Calculated properties

formula & space group & system & theory & remark & result \\
\hline
MgO & Fm-3m & Sc on Mg's site next to a vacancy of Mg, charge +2, spin 3/2, about C2v symmetry, nucleus: O with 5 Mg at 2.13 to 2.23 Å, with the most spin, mean of 2 alike & DD-PBE0 on HSE06 geometries & - & isotropic part of the ¹⁷O hyperfine tensor -17.0 MHz; ¹⁷O dipolar hyperfine coupling T (A∥ = a_iso + 2T) -39.7 MHz; eQV_zz/h at the ¹⁷O nucleus -15.1 MHz; ∫(ρ↑ − ρ↓) dV over the atom's Voronoi cell 0.806 electrons \\
monoclinic HfO2 & P21/c & Nb on Hf's site next to Si on Hf's site, charge -1, spin 1, about C1 symmetry, nucleus: O with 2 Hf at 2.01 to 2.07 Å and 1 Nb at 2.15 Å, 2.15 Å from the atom with the most spin & r2SCAN on HSE06 geometries & in a test radical the isotropic part was over 25% off the all-electron value & isotropic part of the ¹⁷O hyperfine tensor -1.65 MHz; ¹⁷O dipolar hyperfine coupling T (A∥ = a_iso + 2T) -1.84 MHz \\